the RPA on a second structure type (on r²SCAN's orbitals) run on hexagonal RbHgAs [P63/mmc, No. 194] finished: RPA energy difference (half-Heusler minus reference structure) = 352 meV/atom, absolute RPA energy difference from the half-Heusler structure = 352 meV/atom
diffusion Monte Carlo on cohesion (with LDA's fixed nodes) run on monoclinic Cs2K(CO3)F [C2, No. 5] finished: E_coh (DMC) = 4.54 eV atom⁻¹
r²SCAN run on (100)-oriented orthorhombic Ti3MoRh surface [Cmcm, No. 63] finished: surface energy per unit area = 2.3 J/m2
r²SCAN run on (100)-oriented monoclinic ZrFe5Si3 surface [P21/m, No. 11] finished: work function Φ = 3.9 eV